Q: What does r²SCAN+rVV10 give for CdHg2Te3 (Cmc21)?
A: The formation energy referenced to the P63mc phases of CdTe and HgTe is 4.306 meV per atom.